Calculated properties

At the a learned potential, at 300 K with vibrations, on a structure that the potential relaxed and DFT didn't level, SrNi2As2 (space group I4/mmm) shows a V(300 K) from an ML potential including phonons of 17.78 Å3/atom.